DFT results

Calculations on wolframite-type MnMoO4 with r2SCAN+U yield an overpotential of oxygen evolution of 0.92 V, a free energy of the step from OH to O of 2.15 eV, a free energy of adsorbed OH of 1.21 eV and a distance from 1.6 eV of the free energy of the step from OH to O of 0.55 eV. Calculations on rhombohedral Cr2Mo3O12 (R-3, rhombohedral) with r2SCAN+U yield an overpotential of oxygen evolution of 0.47 V, a free energy of the step from OH to O of 1.17 eV, a free energy of adsorbed OH of 1.13 eV and a distance from 1.6 eV of the free energy of the step from OH to O of 0.43 eV. With r2SCAN+U, we obtain for Ge2VO6 (P42/mnm) an overpotential of oxygen evolution of 0.84 V, a free energy of the step from OH to O of 1.20 eV and a free energy of adsorbed OH of 0.25 eV. Calculations on rhombohedral Ni6WO9 (R-3, rhombohedral) with r2SCAN+U yield an overpotential of oxygen evolution of 0.78 V, a free energy of the step from OH to O of 1.41 eV, a free energy of adsorbed OH of 0.56 eV and a distance from 1.6 eV of the free energy of the step from OH to O of 0.19 eV. Calculations on hübnerite (MnWO4) with r2SCAN+U yield an overpotential of oxygen evolution of 0.95 V, a free energy of the step from OH to O of 2.18 eV and a free energy of adsorbed OH of 1.19 eV. Calculations on triclinic MnVO3 (P-1, triclinic) with DFT-r2SCAN yield an overpotential of oxygen evolution of 0.64 V, a free energy of the step from OH to O of 1.52 eV and a free energy of adsorbed OH of 0.13 eV. With r2SCAN+U, we obtain for Cr2MoO6 (P42/mnm) an overpotential of oxygen evolution of 0.35 V, a free energy of the step from OH to O of 1.32 eV, a free energy of adsorbed OH of 1.10 eV and a distance from 1.6 eV of the free energy of the step from OH to O of 0.28 eV. With r2SCAN+U, we obtain for tetragonal FeGaCrO4 (P4122, tetragonal) an overpotential of oxygen evolution of 0.95 V, a free energy of the step from OH to O of 0.78 eV, a free energy of adsorbed OH of 0.34 eV and a distance from 1.6 eV of the free energy of the step from OH to O of 0.82 eV. Calculations on triclinic NaCrV4O12 (P-1, triclinic) (face: (1 0 -2)) with r2SCAN+U yield an overpotential of oxygen evolution of 0.57 V, a free energy of the step from OH to O of 1.01 eV and a free energy of adsorbed OH of 1.36 eV. With DFT-r2SCAN, we obtain for triclinic FeTi3O7 (P-1, triclinic) an overpotential of oxygen evolution of 1.09 V, a free energy of the step from OH to O of 1.20 eV and a distance from 1.6 eV of the free energy of the step from OH to O of 0.40 eV. With DFT-r2SCAN, we obtain for triclinic ZnV7O17 (P-1, triclinic) an overpotential of oxygen evolution of 0.82 V, a free energy of the step from OH to O of 1.28 eV and a free energy of adsorbed OH of 1.45 eV. Calculations on Sr2YRuO6 (P21/c) with DFT-r2SCAN yield an overpotential of oxygen evolution of 0.62 V, a free energy of the step from OH to O of 1.52 eV, a free energy of adsorbed OH of 0.38 eV and a distance from 1.6 eV of the free energy of the step from OH to O of 0.08 eV.